Pt2GeSi [Pmn21], (100) surface, 7.3 Å film
functional: DFT (LDA)
DOS near EF (about ±0.2 eV): 0.404 states/eV per atom

TiCoGe [P-62m, no. 189]
functional: AM05
net magnetic moment μ: 0.00 Bohr magnetons per atom

hexagonal Y2O3 [P-3m1, no. 164], (0001) slab, 5.8 Å film
functional: DFT-PBEsol
IP: 6.41 eV

HfThSi2O8 [I-4m2, no. 119], F incorporated on the O sublattice (site 1 of 2), 1 in 24
functional: HSEsol
calculated largest eigenvalue gap in the neighborhood of the Fermi level: 5.007 eV
calculated E_gap (HOMO-LUMO): 1.359 eV
total spin magnetic moment of the cell: 1 μB
maximum spin magnetic moment on a single atom: 0.237 μB

TaWN2 [Imm2, no. 44], (100) slab, 4.3 Å film
functional: optB88-vdW
WF: 4.39 eV

ordered Hg0.4Zn0.6S0.8Se0.2 [Imm2, no. 44]
functional: PET-MAD-S 1.6 (machine-learned potential)
volume: 22.6 Å3/atom

Pt2CuAl6 [I4/mmm, no. 139]
functional: SevenNet-0 (machine-learned potential)
volume: 17.0 Å3/atom

YInN2 [P4/nmm], (100) surface, 5.2 Å film
functional: SevenNet-0 (machine-learned potential)
surface energy γ: 1.83 J/m²